Ta in Im-3m, O–vacancy complex, vacancies in equilibrium, under 1 bar of O2, if no compound forms
functional: PBEsol on rescaled r2SCAN geometries
remark: not checked against measurements; beyond the dilute limit, so only a formal value
common logarithm of the equilibrium O-to-host atom ratio in solid solution at 100 °C: 17.9
common logarithm of the equilibrium O-to-host atom ratio in solid solution at 400 °C: 8.2
common logarithm of the equilibrium O-to-host atom ratio in solid solution at 800 °C: 3.8

Mo in Im-3m, O–vacancy complex, vacancies in equilibrium, under 1 bar of O2, if no compound forms
functional: DFT (r2SCAN)
remark: not checked against measurements
common logarithm of the equilibrium O-to-host atom ratio in solid solution at 100 °C: -6.0
common logarithm of the equilibrium O-to-host atom ratio in solid solution at 400 °C: -5.0
common logarithm of the equilibrium O-to-host atom ratio in solid solution at 800 °C: -4.5

CuAl2 in I4/mcm, interstitial oxygen (O_i), under 1 bar of O2, if no compound forms
functional: PBEsol on rescaled r2SCAN geometries
remark: not checked against measurements; beyond the dilute limit, so only a formal value
common logarithm of the equilibrium O-to-host atom ratio in solid solution at 100 °C: 45.3
common logarithm of the equilibrium O-to-host atom ratio in solid solution at 400 °C: 22.8
common logarithm of the equilibrium O-to-host atom ratio in solid solution at 800 °C: 12.5

V in Im-3m, O–vacancy complex, vacancies in equilibrium, under 1 bar each of H2O and H2, if no compound forms
functional: PBEsol on rescaled r2SCAN geometries
remark: not checked against measurements; run without spin, though r2SCAN would give the crystal moments; beyond the dilute limit, so only a formal value
common logarithm of the equilibrium O-to-host atom ratio in solid solution at 100 °C: -1.4
common logarithm of the equilibrium O-to-host atom ratio in solid solution at 400 °C: -1.4
common logarithm of the equilibrium O-to-host atom ratio in solid solution at 800 °C: -1.3

IrSi in Pnma, interstitial oxygen (O_i), under 1 bar each of H2O and H2, if no compound forms
functional: DFT (r2SCAN)
remark: not checked against measurements
common logarithm of the equilibrium O-to-host atom ratio in solid solution at 100 °C: -34.7
common logarithm of the equilibrium O-to-host atom ratio in solid solution at 400 °C: -20.1
common logarithm of the equilibrium O-to-host atom ratio in solid solution at 800 °C: -13.3

Rh in Fm-3m, O trapped at a vacancy, vacancies in equilibrium, under 1 bar of O2, if no compound forms
functional: RPBE on rescaled r2SCAN geometries
remark: not checked against measurements
common logarithm of the equilibrium O-to-host atom ratio in solid solution at 100 °C: -26.0
common logarithm of the equilibrium O-to-host atom ratio in solid solution at 400 °C: -16.1
common logarithm of the equilibrium O-to-host atom ratio in solid solution at 800 °C: -11.4

Ag in Fm-3m, interstitial oxygen (O_i), under 1 bar of O2, if no compound forms
functional: r2SCAN+rVV10 on rescaled r2SCAN geometries
remark: the same calculation in r2SCAN missed its lab check on heats of solution
common logarithm of the equilibrium O-to-host atom ratio in solid solution at 100 °C: -4.6
common logarithm of the equilibrium O-to-host atom ratio in solid solution at 400 °C: -4.5
common logarithm of the equilibrium O-to-host atom ratio in solid solution at 800 °C: -4.3

Ni3Al in Pm-3m, interstitial oxygen (O_i), under 1 bar of O2, if no compound forms
functional: DFT (r2SCAN)
remark: not checked against measurements; run without spin, though r2SCAN would give the crystal moments; beyond the dilute limit, so only a formal value
common logarithm of the equilibrium O-to-host atom ratio in solid solution at 100 °C: 0.5
common logarithm of the equilibrium O-to-host atom ratio in solid solution at 400 °C: -1.9

Cu in Fm-3m, O–vacancy complex, vacancies in equilibrium, under 1 bar of O2, if no compound forms
functional: r2SCAN+rVV10 on rescaled r2SCAN geometries
remark: not checked against measurements
common logarithm of the equilibrium O-to-host atom ratio in solid solution at 100 °C: -7.7
common logarithm of the equilibrium O-to-host atom ratio in solid solution at 400 °C: -5.7
common logarithm of the equilibrium O-to-host atom ratio in solid solution at 800 °C: -4.8

CoAl in Pm-3m, interstitial oxygen (O_i), under 1 bar of O2, if no compound forms
functional: RPBE on rescaled r2SCAN geometries
remark: not checked against measurements; run without spin, though r2SCAN would give the crystal moments
common logarithm of the equilibrium O-to-host atom ratio in solid solution at 100 °C: -9.5
common logarithm of the equilibrium O-to-host atom ratio in solid solution at 400 °C: -7.1
common logarithm of the equilibrium O-to-host atom ratio in solid solution at 800 °C: -5.9

TiN in Fm-3m, interstitial oxygen (O_i), under 1 bar of O2, if no compound forms
functional: r2SCAN+rVV10 on rescaled r2SCAN geometries
remark: not checked against measurements
common logarithm of the equilibrium O-to-host atom ratio in solid solution at 100 °C: -31.8
common logarithm of the equilibrium O-to-host atom ratio in solid solution at 400 °C: -19.9
common logarithm of the equilibrium O-to-host atom ratio in solid solution at 800 °C: -14.4

NiAl in Pm-3m, interstitial oxygen (O_i), under 1 bar of O2, if no compound forms
functional: DFT (r2SCAN)
remark: not checked against measurements; beyond the dilute limit, so only a formal value
common logarithm of the equilibrium O-to-host atom ratio in solid solution at 100 °C: 3.7
common logarithm of the equilibrium O-to-host atom ratio in solid solution at 400 °C: 0.7
common logarithm of the equilibrium O-to-host atom ratio in solid solution at 800 °C: -0.7

TiSi2 in Cmcm, interstitial oxygen (O_i), under 1 bar each of H2O and H2, if no compound forms
functional: r2SCAN+rVV10 on rescaled r2SCAN geometries
remark: not checked against measurements
common logarithm of the equilibrium O-to-host atom ratio in solid solution at 100 °C: -23.4
common logarithm of the equilibrium O-to-host atom ratio in solid solution at 400 °C: -14.0
common logarithm of the equilibrium O-to-host atom ratio in solid solution at 800 °C: -9.5

Pt in Fm-3m, interstitial oxygen (O_i), under 1 bar each of H2O and H2, if no compound forms
functional: RPBE on rescaled r2SCAN geometries
remark: the same calculation in r2SCAN missed its lab check on heats of solution; run without spin, though r2SCAN would give the crystal moments
common logarithm of the equilibrium O-to-host atom ratio in solid solution at 100 °C: -55.9
common logarithm of the equilibrium O-to-host atom ratio in solid solution at 400 °C: -31.9
common logarithm of the equilibrium O-to-host atom ratio in solid solution at 800 °C: -20.6